First-principles data

crystal & system & theory & remark & log10 of the uptake rate on oxidised W over that on SiO2 (250 °C) \\
\hline
a-WO$_{3}$ vs. a-SiO$_{2}$ substrate pair (the former modeling W native oxide with 4.1 OH/nm², the latter with 4.1 OH/nm²) & initial uptake of MoCl5 after the inhibitor bis(dimethylamino)dimethylsilane (100 Pa; a layer with a one-molecule gap in each cell wherever it stays), precursor partial pressure 10 Pa & transition-state theory on r²SCAN+rVV10 (no better than guessing on published processes) & this method missed its lab check on sticking probabilities; first steps on ideal surfaces, not a film's selectivity; one patch of a glass that a learned potential made; the slab has a lower form; this approach missed its lab check on selectivity; uptake on oxidised W is rough & 4.9 \\